First-principles data

formula	space group	system	functional	result	experiment
cubic SrCaHfZrO$_{6}$	F-43m, #216	-	r2SCAN	electron effective mass 0.52 m_e	-
Cd2Cl3Br	P3m1	-	PBE+D3(BJ)	computed smallest direct gap 2.884 eV	-
cubic PtAg$_{3}$	Pm-3m, #221	+0.75% biaxial strain in the (001) plane	PBE	density of states within about 0.2 eV of the Fermi level 0.327 states/eV per atom; mean Fermi velocity 8.698 10⁵ m/s	-
rhombohedral InGaPAs	R3m, #160	+1% biaxial strain in the (0001) plane	r2SCAN+D3(BJ)	computed smallest direct gap 0.348 eV	-
vanadium dioxide(R)	-	+0.8% biaxial strain in the (001) plane	PBEsol	lattice constant a 4.576 Å; lattice constant c 2.791 Å; density 4.713 g/cm³; mean distance to the nearest neighbour 1.908 Å; shortest distance from V to its first shell of neighbours 1.908 Å; longest distance from V to its first shell of neighbours 1.935 Å	unstrained VO2 (C4 (rutile type), P42/mnm): density = 4.65 g/cm³; unstrained VO2 (rutile type, P42/mnm): a = 4.551, c = 2.851 Å
trigonal BeZn$_{3}$Te$_{4}$	P3m1, #156	+3.6% shear strain between [1-100] and [0001]	PBEsol	mean distance to the nearest neighbour 2.549 Å; shortest distance from Be to its first shell of neighbours 2.444 Å; longest distance from Be to its first shell of neighbours 2.538 Å	-
rhombohedral nickel stannate	R-3, #148	-	PBEsol+U	magnetic moment 0.00 μB/atom	-
CsCl-type YCu	-	-	PBE	volume 21.2 Å³/atom	-